Calculated properties

PBEsol run on rhombohedral Ti2NbVN4 (R3m), +3% biaxial strain in the (10-10) plane finished: lattice constant a = 2.951 Å, lattice constant c = 30.22 Å, density = 6.303 g/cm³, mean distance to the nearest neighbour = 2.090 Å, shortest distance from N to its first shell of neighbours = 2.043 Å, longest distance from N to its first shell of neighbours = 2.221 Å